{"compound": "OsMg2BaH8", "space_group": "P42/mmc, tetragonal", "system": "(001) surface plane, top layer a half-occupied layer of BaH2, then H", "method": "r2SCAN", "direction-averaged surface stress (tensile positive) [N/m]": 0.8}
{"compound": "AlN (aluminum nitride)", "system": "(Li_Al + S_N) complex", "method": "r2SCAN", "lowest obtained energy ΔE_min at 3.08 Å defect spacing and charge -1, measured from the closest-pair configuration [eV]": 0.81, "lowest obtained energy ΔE_min at 3.64 Å defect spacing and charge -1, measured from the closest-pair configuration [eV]": 1.03, "lowest obtained energy ΔE_min at 4.37 Å defect spacing and charge -1, measured from the closest-pair configuration [eV]": 1.04}
{"compound": "Cu2AgPS4", "space_group": "I-42m, tetragonal", "system": "As_S, in the growth that favours it most", "method": "r2SCAN with HSE06 band edges", "E_f(q = +1, EF = E_VBM) [eV]": 0.97, "E_f(q = 0, EF = E_VBM) [eV]": 0.96, "E_f(q = -1, EF = E_VBM) [eV]": 2.27}
{"compound": "GaN (gallium nitride)", "system": "(S_N + Vac_N) complex", "method": "HSE06", "Eb (positive means attraction) for (S_N–Vac_N)^•• formed from S_N^• + Vac_N^• [eV]": -0.18, "Eb (positive means attraction) for (S_N–Vac_N)^• formed from S_N^• + Vac_N^× [eV]": 0.53, "Eb (positive means attraction) for (S_N–Vac_N)^× formed from S_N^• + Vac_N′ [eV]": 1.21}